Simulation summary

We ran HISS on a (0001) film of Mg6Ir2Rh (about 8 Å thick (on the ordered crystal's own axes), with Hg for the outermost Mg) and found that its D(E) averaged from about 0.2 eV below to about 0.2 eV above E_F is 0.369 states/eV per atom.
We ran HISS on ZnRh5Fe4 (110) in P4/mmm (8.4 Å thick film) and found that its D(E) averaged from about 0.2 eV below to about 0.2 eV above E_F is 0.250 states/eV per atom, its DOS spin polarization near E_F is -34.98 % and its largest local magnetic moment (spin contribution) is 3.718 μ_B.
We ran r2SCAN on ordered LaGa0.5Al2.5 in Amm2 (remark: doubtful) and found that its D(E) averaged from about 0.2 eV below to about 0.2 eV above E_F is 0.278 states/eV per atom.
When InPtSr (001) in P213 (10.5 Å thick film) is calculated with r2SCAN, the D(E) averaged from about 0.2 eV below to about 0.2 eV above E_F is 0.477 states/eV per atom.
We ran PBEsol on CuNi8Co4 (100) in C2/m (3.9 Å thick film) and found that its D(E) averaged from about 0.2 eV below to about 0.2 eV above E_F is 1.436 states/eV per atom, its DOS spin polarization near E_F is -79.56 % and its largest local magnetic moment (spin contribution) is 1.973 μ_B.
When In2Rh3Mg (10-10) in P-3m1 (11.6 Å thick film) is calculated with r2SCAN, the D(E) averaged from about 0.2 eV below to about 0.2 eV above E_F is 0.396 states/eV per atom.
We ran r2SCAN+SOC on the (100) surface of BaGa4 in I4/mmm (13.6 Å film) (remark: doubtful) and found that its D(E) averaged from about 0.2 eV below to about 0.2 eV above E_F is 0.423 states/eV per atom.
When the (101) surface of Fe3Pt2Ni in P4/mmm (10.3 Å film) is calculated with r2SCAN, the D(E) averaged from about 0.2 eV below to about 0.2 eV above E_F is 0.611 states/eV per atom, the DOS spin polarization near E_F is -46.56 % and the largest local magnetic moment (spin contribution) is 3.308 μ_B.
When a slab cut parallel to the (100) plane of Pt2CoZr (thickness ≈ 8 Å, indexed as {110} in the underlying tetragonal cell, Ir substituted for the outermost Co) is calculated with BEEF-vdW, the D(E) averaged from about 0.2 eV below to about 0.2 eV above E_F is 0.803 states/eV per atom, the DOS spin polarization near E_F is -21.51 % and the largest local magnetic moment (spin contribution) is 1.322 μ_B.
When RhSr3N3 (0001) in P63/m (13.1 Å thick film) is calculated with r2SCAN, the D(E) averaged from about 0.2 eV below to about 0.2 eV above E_F is 0.818 states/eV per atom.
When a slab cut parallel to the (001) plane of InAg5Au6 (film thickness ca. 12 Å, Miller indices {110} referred to the underlying tetragonal lattice) is calculated with SG4 (remark: doubtful), the D(E) averaged from about 0.2 eV below to about 0.2 eV above E_F is 0.332 states/eV per atom.
We ran r2SCAN+SOC on CuTiGeSi in P4/nmm and found that its D(E) averaged from about 0.2 eV below to about 0.2 eV above E_F is 0.493 states/eV per atom.
When the (11-20) surface of AlB2 in P6/mmm (7.5 Å film) is calculated with r2SCAN+D3(BJ), the D(E) averaged from about 0.2 eV below to about 0.2 eV above E_F is 0.177 states/eV per atom.
We ran HSE06 on ordered InAs0.4Sb0.6 in R-3m and found that its D(E) averaged from about 0.2 eV below to about 0.2 eV above E_F is 0.472 states/eV per atom.
We ran BEEF-vdW on Sn3PdLa3Ge2 (10-10) in P-62m (19.8 Å thick film) (remark: doubtful: the cells may differ in a second way, such as a distortion that only some of them made, so their differences needn't come from the stated change) and found that its D(E) averaged from about 0.2 eV below to about 0.2 eV above E_F is 0.467 states/eV per atom.
When AlAu5Pd6 (001) in Immm (6.2 Å thick film) is calculated with r2SCAN, the D(E) averaged from about 0.2 eV below to about 0.2 eV above E_F is 0.419 states/eV per atom.
We ran PBEsol on InSc8S4 (101) in I4/m (10.3 Å thick film) and found that its D(E) averaged from about 0.2 eV below to about 0.2 eV above E_F is 0.904 states/eV per atom.
We ran r2SCAN on Co2VSi3 in R3m and found that its D(E) averaged from about 0.2 eV below to about 0.2 eV above E_F is 0.409 states/eV per atom.
We ran r2SCAN on a (110) film of PdAu8 (about 12 Å thick ({100} on the underlying cubic axes), with Cu for the outermost Au) (remark: doubtful) and found that its D(E) averaged from about 0.2 eV below to about 0.2 eV above E_F is 0.234 states/eV per atom.
When Zn5PdPt4 (110) in P4/mmm (8.0 Å thick film) is calculated with r2SCAN (remark: doubtful), the D(E) averaged from about 0.2 eV below to about 0.2 eV above E_F is 0.392 states/eV per atom.
We ran HSE06 on Ta2ZrC in Cmmm and found that its D(E) averaged from about 0.2 eV below to about 0.2 eV above E_F is 0.437 states/eV per atom and its average Fermi velocity is 4.774 10⁵ m/s.
When InMnTi2 (110) in P4/mmm (8.5 Å thick film) is calculated with HSE06, the D(E) averaged from about 0.2 eV below to about 0.2 eV above E_F is 0.339 states/eV per atom.
When CoIr3 in R-3m is calculated with PBEsol, the D(E) averaged from about 0.2 eV below to about 0.2 eV above E_F is 1.028 states/eV per atom, the average Fermi velocity is 5.071 10⁵ m/s, the DOS spin polarization near E_F is -12.67 % and the largest local magnetic moment (spin contribution) is 1.508 μ_B.
When the (001) surface of TaIr in I41/amd (10.4 Å film) is calculated with PBEsol, the D(E) averaged from about 0.2 eV below to about 0.2 eV above E_F is 0.904 states/eV per atom.